Simulation summary

F on O's site next to Nb on Hf's site in monoclinic HfO2 (space group P21/c) (charge 0, spin 1, on the O site with 3 Hf at a mean 2.08 Å, about C1 symmetry, nucleus: Nb with 6 O at 2.09 to 2.27 Å and 1 F at 2.22 Å, part of the defect and with the most spin) was studied in r2SCAN on HSE06 geometries (remark: not checked against measurements), where its eQV_zz/h of the ⁹³Nb nucleus equals -45.7 MHz.
Nb on Zr's site next to interstitial F in monoclinic ZrO2 (space group P21/c) (charge +1, spin 1/2, about C1 symmetry, nucleus: Nb with 7 O at 1.91 to 2.33 Å, part of the defect, 3.91 Å from the atom with the most spin) was studied in HSE06 (remark: not checked against measurements; a lower, rearranged state exists), where its eQV_zz/h of the ⁹³Nb nucleus equals -81.4 MHz and its quadrupolar asymmetry parameter η$_Q$ equals 0.43.